{"formula": "V_N carrying 2 extra H atoms near the Si3N4 interface with the polar faces of GaN", "case": "1.5 Å into amorphous Si3N4 from interface 1 (Ga face, (0001), of GaN)", "xc": "TASK", "remark": "one site in one model; a metastable level in HSE06; the passivant doesn't stay bonded at the defect; the defect moves or rebonds away from this site; the same calculation in HSE06 missed its lab check", "Fermi level position above the GaN VBM where the stable charge state changes between +3 and +2 [eV]": 1.37}